compound & symmetry & case & functional & result \\
\hline
GeSbV & I4mm & using the VGeAs cell parameters & r²SCAN & min. optical phonon freq. at Γ (imag. as negative) 201.5 cm-1 \\
BaCoMnP$_{2}$ & I$\bar{4}$m2 & - & PBEsol+SOC & calculated bandgap 0.00 eV \\